Computed values

1. B-for-C substitution in the near-interface region of SiO2 on polar-oriented 4H-SiC, 1.3 Å into the 4H-SiC from its (0001) silicon-face interface with SiO2 (interface 1): TASK (remark: one site in one model; one charge is only metastable; includes a wider rearrangement of the stack; the same calculation in HSE06 missed its lab check) (+1/0) charge transition level above the VBM of 4H-SiC -1.73 eV